Relaxed structures from a DFT study of Te on Sb's site at the Sb core of the 90° Shockley partial in AlSb (F-43m)

They can include metastable forms and reference structures, such as a clean host or a free molecule. Learned potentials proposed many of the starting structures, and made any amorphous part.

The defect in the dipole's cell (Al288Sb287Te, charge +1), relaxed in r2SCAN:
576
Lattice="21.3824 -21.4636 0.0156 23.9224 21.4636 -0.0279 0 0 17.4789" pbc="T T T"
Sb 22.246 -18.339 0.011
Al 24.749 -17.433 0.016
Sb 24.636 -14.757 0.009
Al 19.611 -13.841 0.01
Sb 11.96 -11.172 0.026
Sb 19.567 -11.163 0.009
Al 22.097 -10.276 0.007
Sb 22.129 -7.598 0.009
Sb 29.622 -7.619 0
Al 32.133 -6.76 0.022
Al 9.371 -6.664 0.018
Al 17.097 -6.688 0.001
Al 24.653 -6.701 0.005
Sb 32.191 -4.08 0.022
Sb 9.279 -3.987 0.019
Sb 24.782 -4.02 0.004
Al 4.177 -3.119 0.014
Al 19.794 -3.125 0.001
Al 27.308 -3.115 -0.005
Sb 20.168 -0.465 -0.003
Al 1.236 0.453 0.022
Sb 23.029 3.126 -0.002
Sb 38.598 3.088 0.009
Sb 15.637 3.261 -0.008
Al 25.564 4.04 -0.002
Al 18.129 4.08 0.003
Sb 18.203 6.735 0.008
Sb 25.687 6.715 0.001
Sb 33.324 6.657 0.037
Al 20.703 7.614 0.001
Al 28.22 7.605 0.006
Al 35.865 7.583 -0.004
Sb 13.214 10.249 -0.014
Sb 20.726 10.282 0.006
Sb 28.264 10.285 0.002
Al 15.718 11.114 0.029
Al 23.229 11.186 -0.003
Al 30.795 11.182 0.015
Sb 23.189 13.862 -0.007
Sb 30.771 13.866 -0.002
Al 18.181 14.669 -0.008
Al 25.699 14.76 -0.009
Sb 25.584 17.436 -0.02
Al 20.549 18.307 -0.02
Sb 3.784 -0.453 0.093
Al 8.663 0.431 0.063
Al 33.299 3.956 0.082
Sb 15.691 13.776 0.074
Al 34.711 -3.287 0.213
Al 15.099 0.672 0.318
Sb 35.232 -0.668 0.729
Al 12.734 0.661 1.402
Sb 37.888 -0.659 1.913
Sb 13.325 -3.889 2.02
Al 13.263 -6.592 2.117
Sb 31.336 -0.504 2.129
Al 26.471 0.466 2.107
Al 42.808 0.466 2.14
Sb 11.941 3.169 2.057
Al 37.131 3.92 2.125
Al 7.07 4.077 2.14
Al 14.386 4.147 2.15
Al 9.478 7.63 2.12
Sb 18.49 -18.33 2.175
Al 21.014 -17.414 2.2
Sb 20.875 -14.745 2.192
Sb 28.367 -14.726 2.17
Al 15.762 -13.876 2.184
Al 23.394 -13.853 2.192
Sb 15.751 -11.179 2.19
Sb 23.346 -11.18 2.189
Sb 30.83 -11.181 2.167
Al 33.349 -10.364 2.183
Al 18.296 -10.275 2.196
Al 25.856 -10.278 2.19
Al 10.691 -10.224 2.21
Sb 33.337 -7.714 2.188
Sb 18.334 -7.588 2.203
Sb 25.882 -7.606 2.188
Sb 10.709 -7.514 2.2
Al 20.879 -6.701 2.195
Al 28.394 -6.726 2.182
Sb 5.495 -3.993 2.207
Sb 21.013 -4.021 2.2
Sb 28.491 -4.047 2.18
Al 38.259 -3.311 2.194
Al 31.001 -3.183 2.202
Al 15.972 -3.065 2.16
Al 23.556 -3.112 2.184
Al 8.022 -3.04 2.243
Sb 23.912 -0.445 2.167
Al 19.046 0.444 2.218
Sb 4.608 3.115 2.182
Sb 19.298 3.118 2.189
Sb 26.837 3.131 2.171
Al 21.806 4.027 2.188
Al 29.411 4.005 2.179
Sb 37.138 6.626 2.189
Sb 21.927 6.702 2.187
Sb 29.502 6.693 2.185
Sb 14.453 6.789 2.185
Al 16.965 7.604 2.193
Al 24.438 7.615 2.187
Al 32.051 7.575 2.227
Sb 16.974 10.261 2.209
Sb 24.482 10.293 2.185
Sb 32.089 10.279 2.2
Al 19.469 11.157 2.191
Al 27.002 11.196 2.185
Sb 19.43 13.827 2.19
Sb 26.98 13.877 2.18
Al 21.922 14.736 2.18
Al 29.504 14.789 2.185
Sb 21.804 17.413 2.166
Al 24.295 18.324 2.164
Sb 23.939 20.998 2.171
Al 35.831 -6.864 2.3
Sb 16.552 -0.447 2.256
Al 5.108 0.46 2.251
Sb 34.522 3.032 2.332
Sb 35.793 -4.207 2.428
Sb 7.708 -0.367 2.413
Al 33.782 0.443 2.664
Sb 12.775 -0.404 3.934
Al 38.919 0.365 4.224
Sb 14.508 -7.515 4.34
Al 12.168 -3 4.264
Sb 27.588 -0.455 4.331
Sb 41.515 -0.456 4.276
Al 30.092 0.46 4.259
Sb 15.554 3.11 4.313
Al 10.74 4.116 4.266
Al 41.214 4.061 4.346
Sb 10.723 6.773 4.293
Al 20.552 18.323 4.345
Sb 22.258 -18.335 4.382
Al 24.763 -17.431 4.384
Sb 24.633 -14.761 4.377
Sb 17.058 -14.747 4.376
Al 19.61 -13.86 4.378
Al 27.134 -13.866 4.371
Sb 11.959 -11.176 4.388
Sb 19.565 -11.182 4.375
Sb 27.078 -11.2 4.37
Al 22.096 -10.289 4.374
Al 29.583 -10.331 4.357
Al 14.488 -10.222 4.365
Sb 29.574 -7.676 4.367
Sb 22.131 -7.611 4.372
Al 32.094 -6.9 4.374
Al 17.074 -6.654 4.385
Al 24.651 -6.705 4.37
Al 9.453 -6.538 4.391
Sb 32.087 -4.263 4.364
Sb 39.485 -4.102 4.405
Sb 17.171 -3.967 4.394
Sb 24.777 -4.029 4.365
Sb 9.484 -3.808 4.394
Al 4.15 -3.132 4.381
Al 19.762 -3.105 4.381
Al 27.297 -3.129 4.362
Sb 3.782 -0.461 4.375
Al 15.275 0.424 4.412
Al 1.26 0.462 4.355
Al 22.711 0.457 4.389
Sb 23.044 3.125 4.369
Sb 30.661 3.095 4.392
Te 38.564 3.108 4.36
Sb 8.244 3.256 4.357
Al 18.056 4.006 4.365
Al 25.579 4.036 4.359
Sb 18.17 6.68 4.376
Sb 25.703 6.718 4.365
Sb 33.312 6.652 4.442
Al 13.217 7.639 4.366
Al 20.674 7.581 4.37
Al 28.235 7.62 4.366
Al 35.854 7.581 4.372
Sb 13.209 10.288 4.373
Sb 20.711 10.254 4.37
Sb 28.29 10.309 4.365
Al 15.728 11.103 4.402
Al 23.214 11.169 4.37
Al 30.824 11.23 4.376
Sb 15.712 13.755 4.446
Sb 23.178 13.846 4.365
Sb 30.839 13.934 4.364
Al 18.185 14.685 4.386
Al 25.687 14.746 4.361
Sb 25.565 17.421 4.351
Sb 20.155 -0.445 4.453
Al 33.272 3.953 4.508
Al 34.506 -3.313 4.606
Al 8.826 0.666 4.697
Sb 33.999 -0.691 5.145
Al 11.187 0.652 5.781
Sb 31.343 -0.674 6.313
Sb 11.914 3.166 6.434
Sb 30.833 -11.184 6.542
Sb 15.773 -11.144 6.546
Al 13.259 -6.593 6.546
Sb 13.315 -3.887 6.538
Al 30.953 -3.308 6.537
Sb 37.891 -0.494 6.481
Al 26.456 0.483 6.54
Al 42.792 0.452 6.479
Al 14.407 4.035 6.511
Al 21.794 4.013 6.549
Sb 14.437 6.703 6.532
Al 9.486 7.619 6.495
Al 24.435 7.6 6.55
Sb 26.968 13.857 6.544
Al 21.922 14.742 6.547
Al 29.49 14.761 6.543
Sb 21.807 17.424 6.535
Al 24.3 18.334 6.536
Sb 23.964 21.013 6.51
Sb 18.465 -18.343 6.58
Al 20.998 -17.428 6.565
Sb 20.864 -14.755 6.569
Sb 28.366 -14.719 6.572
Al 23.385 -13.865 6.564
Al 15.809 -13.827 6.575
Sb 23.334 -11.191 6.563
Al 18.315 -10.264 6.56
Al 25.845 -10.294 6.553
Al 33.342 -10.334 6.575
Al 10.692 -10.229 6.574
Sb 33.334 -7.681 6.584
Sb 18.351 -7.586 6.552
Sb 25.862 -7.625 6.557
Sb 10.708 -7.52 6.571
Al 35.84 -6.854 6.64
Al 28.374 -6.764 6.554
Al 20.892 -6.702 6.556
Sb 28.44 -4.098 6.555
Sb 5.468 -4.028 6.556
Sb 21.026 -4.027 6.551
Al 38.222 -3.193 6.563
Al 7.983 -3.063 6.559
Al 23.568 -3.118 6.553
Al 15.928 -3.034 6.601
Sb 23.936 -0.454 6.564
Al 4.894 0.45 6.603
Al 18.833 0.451 6.622
Sb 4.603 3.126 6.559
Sb 19.272 3.109 6.555
Sb 26.819 3.145 6.554
Al 29.377 4.038 6.553
Al 7.074 4.085 6.57
Sb 21.92 6.693 6.553
Sb 29.489 6.717 6.56
Sb 37.195 6.727 6.551
Al 16.942 7.575 6.561
Al 32.033 7.607 6.601
Sb 16.966 10.238 6.584
Sb 24.478 10.279 6.551
Sb 32.082 10.301 6.569
Al 19.467 11.131 6.557
Al 26.998 11.178 6.551
Sb 19.44 13.799 6.556
Sb 35.808 -4.197 6.718
Sb 7.38 -0.444 6.654
Sb 34.724 3.08 6.694
Al 37.223 4.063 6.675
Sb 16.222 -0.364 6.771
Al 35.452 0.494 7.026
Sb 11.153 -0.431 8.294
Al 11.797 -3.028 8.625
Al 39.16 0.441 8.614
Al 30.352 0.457 8.616
Al 10.752 4.1 8.632
Sb 24.637 -14.757 8.749
Al 27.127 -13.819 8.743
Sb 27.092 -11.156 8.741
Al 14.499 -10.254 8.739
Al 22.097 -10.276 8.748
Al 29.605 -10.288 8.726
Sb 14.541 -7.564 8.708
Sb 22.129 -7.598 8.748
Sb 29.622 -7.619 8.74
Al 17.097 -6.687 8.741
Al 24.653 -6.701 8.744
Sb 39.475 -4.127 8.722
Sb 17.228 -4.012 8.735
Sb 24.782 -4.02 8.743
Al 19.794 -3.125 8.74
Al 27.308 -3.116 8.735
Sb 20.168 -0.464 8.737
Sb 27.763 -0.454 8.661
Sb 41.659 -0.472 8.691
Al 22.693 0.461 8.723
Sb 8.307 3.119 8.723
Sb 23.029 3.126 8.738
Sb 30.696 3.115 8.709
Sb 15.637 3.261 8.732
Al 25.564 4.04 8.738
Al 18.129 4.079 8.742
Al 41.12 4.06 8.745
Sb 18.203 6.735 8.747
Sb 25.687 6.715 8.741
Sb 10.715 6.753 8.677
Al 13.222 7.596 8.716
Al 20.703 7.614 8.741
Al 28.22 7.605 8.748
Sb 13.215 10.249 8.726
Sb 20.727 10.282 8.746
Sb 28.264 10.285 8.742
Al 23.229 11.186 8.736
Sb 23.189 13.862 8.733
Sb 30.771 13.866 8.738
Al 18.182 14.67 8.73
Al 25.7 14.76 8.731
Sb 25.585 17.436 8.722
Al 20.549 18.306 8.724
Sb 22.246 -18.339 8.754
Al 24.75 -17.433 8.754
Sb 17.077 -14.732 8.76
Al 19.611 -13.84 8.757
Sb 11.959 -11.168 8.761
Sb 19.567 -11.163 8.751
Al 32.133 -6.76 8.762
Al 9.371 -6.664 8.759
Sb 32.191 -4.08 8.762
Sb 9.279 -3.987 8.759
Al 4.177 -3.119 8.754
Sb 3.784 -0.453 8.833
Al 8.663 0.431 8.803
Al 1.236 0.453 8.769
Sb 38.601 3.087 8.763
Al 33.293 3.96 8.84
Sb 33.323 6.659 8.775
Al 35.863 7.589 8.753
Al 15.718 11.114 8.768
Al 30.795 11.183 8.757
Sb 15.692 13.776 8.814
Al 34.71 -3.285 8.955
Al 15.099 0.672 9.058
Sb 35.242 -0.672 9.477
Al 12.734 0.661 10.141
Sb 37.889 -0.665 10.675
Sb 13.325 -3.889 10.759
Al 26.471 0.467 10.847
Sb 11.941 3.169 10.797
Sb 18.489 -18.32 10.938
Al 21.006 -17.415 10.94
Sb 20.877 -14.743 10.936
Sb 28.367 -14.726 10.909
Al 15.755 -13.875 10.943
Al 23.393 -13.852 10.932
Sb 15.752 -11.176 10.931
Sb 23.347 -11.178 10.929
Sb 30.829 -11.182 10.907
Al 33.348 -10.365 10.922
Al 18.295 -10.272 10.938
Al 25.857 -10.277 10.929
Sb 33.337 -7.716 10.928
Sb 18.334 -7.586 10.942
Sb 25.883 -7.605 10.927
Sb 10.71 -7.515 10.939
Al 20.879 -6.7 10.935
Al 28.395 -6.725 10.922
Al 13.264 -6.592 10.857
Sb 5.495 -3.993 10.947
Sb 21.013 -4.02 10.94
Sb 28.493 -4.046 10.92
Al 38.258 -3.311 10.931
Al 31.002 -3.181 10.942
Al 15.972 -3.065 10.9
Al 23.556 -3.112 10.924
Sb 31.34 -0.503 10.869
Sb 23.912 -0.445 10.906
Al 42.798 0.476 10.898
Sb 4.606 3.115 10.921
Sb 19.299 3.118 10.929
Sb 26.838 3.131 10.911
Al 37.171 3.907 10.944
Al 21.806 4.027 10.928
Al 29.413 4.004 10.921
Al 7.069 4.076 10.879
Al 14.386 4.147 10.889
Sb 37.135 6.623 10.922
Sb 21.927 6.702 10.927
Sb 29.504 6.692 10.924
Sb 14.452 6.789 10.925
Al 9.478 7.629 10.859
Al 16.964 7.603 10.933
Al 24.438 7.615 10.927
Sb 16.974 10.26 10.949
Sb 24.482 10.293 10.925
Sb 32.091 10.278 10.94
Al 19.469 11.157 10.93
Al 27.002 11.196 10.926
Sb 19.429 13.828 10.929
Sb 26.98 13.877 10.92
Al 21.921 14.737 10.92
Al 29.504 14.789 10.926
Sb 21.802 17.412 10.909
Al 24.291 18.327 10.904
Sb 23.931 21 10.912
Al 10.693 -10.226 10.953
Al 35.83 -6.865 11.041
Al 8.022 -3.04 10.983
Sb 16.552 -0.447 10.995
Al 19.046 0.444 10.957
Al 5.108 0.46 10.992
Al 32.055 7.573 10.972
Sb 34.532 3.038 11.064
Sb 35.794 -4.211 11.167
Sb 7.707 -0.367 11.152
Al 33.783 0.458 11.399
Sb 12.775 -0.405 12.674
Al 12.168 -3 13.004
Sb 41.489 -0.462 13.016
Al 30.093 0.462 12.997
Al 38.907 0.458 12.975
Al 10.739 4.116 13.006
Sb 10.722 6.772 13.033
Sb 22.256 -18.333 13.122
Al 24.759 -17.431 13.124
Sb 24.633 -14.761 13.117
Sb 17.071 -14.749 13.116
Al 19.604 -13.852 13.117
Al 27.133 -13.866 13.11
Sb 11.961 -11.179 13.129
Sb 19.569 -11.175 13.115
Sb 27.079 -11.2 13.11
Al 22.097 -10.284 13.113
Al 29.583 -10.33 13.097
Al 14.488 -10.22 13.105
Sb 29.574 -7.676 13.106
Sb 22.133 -7.608 13.112
Sb 14.508 -7.514 13.079
Al 32.094 -6.899 13.113
Al 17.074 -6.653 13.124
Al 24.653 -6.703 13.109
Al 9.454 -6.54 13.13
Sb 32.089 -4.261 13.102
Sb 39.484 -4.104 13.144
Sb 17.171 -3.966 13.134
Sb 24.778 -4.027 13.105
Sb 9.485 -3.809 13.133
Al 4.148 -3.131 13.12
Al 19.762 -3.104 13.121
Al 27.298 -3.128 13.101
Sb 3.779 -0.461 13.114
Sb 27.59 -0.455 13.071
Al 1.257 0.463 13.094
Al 22.712 0.457 13.129
Sb 15.554 3.11 13.053
Sb 23.046 3.125 13.109
Sb 30.664 3.095 13.132
Sb 38.563 3.117 13.102
Sb 8.242 3.255 13.097
Al 18.056 4.005 13.105
Al 25.581 4.036 13.099
Al 41.106 4.039 13.084
Sb 18.169 6.68 13.115
Sb 25.704 6.718 13.104
Al 13.216 7.638 13.105
Al 20.674 7.582 13.11
Al 28.237 7.619 13.106
Al 35.866 7.575 13.114
Sb 13.208 10.287 13.113
Sb 20.711 10.255 13.11
Sb 28.291 10.308 13.105
Al 15.727 11.103 13.141
Al 23.213 11.169 13.109
Al 30.826 11.229 13.116
Sb 23.178 13.845 13.104
Sb 30.839 13.933 13.103
Al 18.183 14.687 13.125
Al 25.686 14.747 13.101
Sb 25.564 17.422 13.09
Al 20.547 18.331 13.085
Sb 20.156 -0.445 13.193
Al 15.275 0.424 13.152
Al 33.282 3.942 13.247
Sb 33.32 6.646 13.182
Sb 15.711 13.753 13.185
Al 34.508 -3.309 13.344
Al 8.826 0.666 13.436
Sb 34.004 -0.686 13.88
Al 11.187 0.652 14.52
Sb 31.348 -0.673 15.049
Sb 37.895 -0.511 15.209
Al 42.782 0.462 15.2
Sb 11.913 3.165 15.173
Al 14.407 4.034 15.25
Al 9.485 7.619 15.234
Sb 23.957 21.015 15.248
Sb 18.464 -18.332 15.296
Al 20.989 -17.428 15.304
Sb 20.865 -14.754 15.304
Sb 28.365 -14.719 15.311
Al 23.384 -13.864 15.303
Al 15.799 -13.828 15.295
Sb 23.336 -11.189 15.301
Sb 30.832 -11.185 15.281
Sb 15.773 -11.144 15.284
Al 18.314 -10.263 15.297
Al 25.846 -10.293 15.293
Al 33.341 -10.335 15.314
Al 10.695 -10.233 15.313
Sb 33.332 -7.683 15.324
Sb 18.351 -7.585 15.292
Sb 25.863 -7.623 15.297
Sb 10.709 -7.522 15.312
Al 28.375 -6.763 15.293
Al 20.893 -6.701 15.296
Al 13.259 -6.594 15.286
Sb 28.442 -4.097 15.294
Sb 5.468 -4.028 15.295
Sb 21.026 -4.026 15.291
Sb 13.315 -3.888 15.278
Al 30.955 -3.305 15.275
Al 38.219 -3.196 15.304
Al 7.983 -3.064 15.298
Al 23.568 -3.117 15.293
Al 15.928 -3.034 15.341
Sb 23.937 -0.454 15.303
Al 4.894 0.45 15.342
Al 26.457 0.483 15.279
Sb 4.601 3.126 15.298
Sb 19.272 3.109 15.294
Sb 26.821 3.145 15.295
Al 21.794 4.013 15.288
Al 29.38 4.037 15.292
Al 37.268 4.029 15.316
Al 7.073 4.084 15.31
Sb 14.437 6.703 15.271
Sb 21.92 6.693 15.293
Sb 29.492 6.716 15.299
Sb 37.194 6.71 15.295
Al 16.942 7.574 15.301
Al 24.435 7.6 15.289
Al 32.038 7.603 15.336
Sb 16.965 10.238 15.324
Sb 24.478 10.279 15.291
Sb 32.084 10.298 15.308
Al 19.466 11.132 15.297
Al 26.998 11.178 15.289
Sb 19.439 13.8 15.295
Sb 26.968 13.857 15.283
Al 21.921 14.742 15.286
Al 29.49 14.761 15.282
Sb 21.805 17.423 15.271
Al 24.297 18.337 15.274
Al 35.838 -6.856 15.378
Sb 7.38 -0.444 15.394
Al 18.833 0.451 15.361
Sb 34.738 3.089 15.436
Sb 35.806 -4.201 15.456
Sb 16.222 -0.364 15.51
Al 35.465 0.503 15.755
Sb 11.153 -0.431 17.034
Al 39.162 0.445 17.329
Sb 14.541 -7.565 17.448
Al 11.797 -3.028 17.365
Sb 27.764 -0.453 17.4
Sb 41.66 -0.472 17.419
Al 30.354 0.457 17.351
Al 10.752 4.1 17.371
Sb 10.715 6.753 17.417
Sb 17.077 -14.732 17.484
Al 27.127 -13.819 17.482
Sb 27.092 -11.155 17.481
Al 14.499 -10.255 17.474
Al 29.605 -10.288 17.466
Sb 39.474 -4.127 17.463
Sb 17.228 -4.013 17.475
Al 22.693 0.46 17.463
Sb 8.307 3.119 17.462
Sb 30.699 3.115 17.452
Al 41.118 4.059 17.459
Al 13.222 7.596 17.455
